Q: What does hybrid DFT (HSE06) give for Pb2Pt3Se2 (Cmcm, No. 63)?
A: The theoretical band gap is 0.00 eV.

Q: What does DFT (r2SCAN) give for Al4Ni15Si (P4/mmm, No. 123)?
A: The theoretical band gap is 0.00 eV.

Q: What does hybrid DFT (HSE06) give for InK3Rb2I6 (C2/m, No. 12)?
A: The theoretical band gap is 3.76 eV.

Q: What does DFT (r2SCAN) give for BaIr2In5 (Immm)?
A: The theoretical band gap is 0.00 eV.

Task: estimate the hybrid DFT (HSE06) result for Cs2CmCl8 (C2/m, No. 12).
Answer: theoretical band gap 0.47 eV

Task: estimate the DFT (r2SCAN) result for Ga2Cu2La (P4/nmm, No. 129).
Answer: theoretical band gap 0.00 eV

Task: estimate the hybrid DFT (HSE06) result for Li2Ba2Pb7P12O40 (P-1, No. 2).
Answer: theoretical band gap 5.45 eV

Task: estimate the hybrid DFT (HSE06) result for K2CaCr2O8·2H2O (P-1, No. 2).
Answer: theoretical band gap 4.51 eV

Task: estimate the hybrid DFT (HSE06) result for TlAgOsCl6 (C2).
Answer: theoretical band gap 1.42 eV

Task: estimate the hybrid DFT (HSE06) result for ordered Mg0.5Cd0.5S (P-4m2, No. 115).
Answer: theoretical band gap 3.01 eV

Task: estimate the hybrid DFT (HSE06) result for (N2)(AsF5) (P1).
Answer: theoretical band gap 7.93 eV

Task: estimate the hybrid DFT (HSE06) result for Pd3Se4 (C2/m, No. 12).
Answer: theoretical band gap 0.00 eV

Q: What does hybrid DFT (HSE06) give for alpha-Li2Te2O5?
A: The theoretical band gap is 4.45 eV.

Task: estimate the hybrid DFT (HSE06) result for alpha-TiNI.
Answer: theoretical band gap 0.54 eV

Task: estimate the hybrid DFT (HSE06) result for SrKBO3 (P63/mmc, No. 194).
Answer: theoretical band gap 4.54 eV

Q: What does GW (G0W0@HSE06) give for NbTiO4 (I41md, No. 109)?
A: The theoretical band gap is 1.48 eV.

Q: What does hybrid DFT (HSE06) give for Pt3Ni (Cmmm, No. 65)?
A: The theoretical band gap is 0.00 eV.

Q: What does hybrid DFT (HSE06) give for C20H28N2O4 (P-1)?
A: The theoretical band gap is 3.55 eV.

Task: estimate the hybrid DFT (HSE06) result for Lu2O2Se (P-3m1, No. 164).
Answer: theoretical band gap 3.03 eV

Task: estimate the r2SCAN+rVV10 result for AlGeI (Cmcm, No. 63).
Answer: theoretical band gap 0.64 eV

Q: What does DFT (r2SCAN) give for Ga3Co2Hf3 (Cmcm, No. 63)?
A: The theoretical band gap is 0.00 eV.

Q: What does hybrid DFT (HSE06) give for SnTiZrO6 (P42nm, No. 102)?
A: The theoretical band gap is 3.70 eV.

Q: What does DFT (r2SCAN) give for Pu3O4Te (P4/mmm, No. 123)?
A: The theoretical band gap is 0.00 eV.

Task: estimate the DFT (r2SCAN) result for BiAu4Ag (F-43m, No. 216).
Answer: theoretical band gap 0.00 eV